{"formula": "NaHS", "sg": "P21/m", "xc": "PBEsol", "static dielectric constant κ": 8.1}